Calculated properties

C3H7FeN2O2S [P-1, triclinic]; r²SCAN+rVV10; iron 3d occupation number per atom: 6.5; centre of gravity of the occupied Fe 3d states with respect to the top of the valence band: -1.95 eV; carbon 2p occupation number per atom: 3.2; centre of gravity of the occupied C 2p states with respect to the top of the valence band: -4.89 eV; oxygen 2p occupation number per atom: 3.9; centre of gravity of the occupied O 2p states with respect to the top of the valence band: -6.18 eV